Computed values

Within HISS, interstitial H near the interface of SiO2 on GaN(1-100) (4.6 Å into the amorphous SiO2 from interface 1, bonded to 1 O at charge +1, bonded to 1 Si at charge -1) (remark: one site in one model; shallow levels aren't counted; its depth differs with its charge) is found to have a stable charge from the valence band maximum to the conduction band minimum of GaN of 1 e.
Within HISS, a Zn_Ga substituent at a Ga dangling-bond site with three N back-bonds near the Si3N4/polar-GaN interfaces (0.6 Å deep in GaN, interface 1, Ga-face (0001) GaN/Si3N4) (remark: one site in one model; shallow levels aren't counted) is found to have a stable charge from the valence band maximum to the conduction band minimum of GaN of 0.00 e.